Computed values

GFN1-xTB (tight binding) predicts that Ni$_{3}$RuSi$_{8}$ (space group Cmmm, no. 65) has a lowest optical phonon frequency at Γ (imaginary shown as negative) of -97.66 1/cm.
LAK predicts that Bi$_{2}$SbS$_{3}$ (space group P-3m1, no. 164) (under 1 GPa) has a theoretical band gap of 0.00 eV.
revPBE gives rutile SnO2 (space group P42/mnm) (-0.75% uniaxial strain along [001]) (remark: doubtful: the gap is so narrow that the bands may be crossed or inverted) a theoretical band gap of 0.08 eV. Experimentally, unstrained SnO2 (rutile, P42/mnm) has a band gap of 3.5 eV.
DFT (LDA) gives 4H-germanium (+2.25% equibiaxial strain in (0001)) (remark: doubtful) a strain energy E$_{s}$ of 11.01 meV per atom.
HSE06@PBE gives ordered Ge$_{2.5}$Sn$_{0.5}$N$_{4}$ (space group I-4, no. 82) a theoretical band gap of 2.73 eV.
DFT-r2SCAN predicts that VTaC$_{2}$ (space group P4/mmm, no. 123) (at the lattice parameters of TaVN$_{2}$) has a DOS near E$_{F}$ (about ±0.2 eV) of 0.465 states/eV per atom and an average Fermi velocity of 5.594 10⁵ m/s.
DFT (LDA) predicts that corundum V2O3 (space group R-3c) (on the lattice of Cr2O3) has an avg. NN distance r$_{NN}$ of 1.903 angstrom and a ⟨d$_{NN}$⟩ (V site, 6-fold coordination) of 1.948 angstrom.
PET-MAD-S 1.6 (machine-learned potential) predicts that YGa2 (space group P6/mmm) has an elastic stiffness constant C$_{44}$ of 49.80 GPa, a Hill-averaged Poisson ratio of 0.243, a polycrystalline longitudinal sound velocity of 4.724 km s⁻¹, a polycrystalline shear wave velocity of 2.752 km s⁻¹ and a Debye temperature from elastic wave velocities of 331.1 K.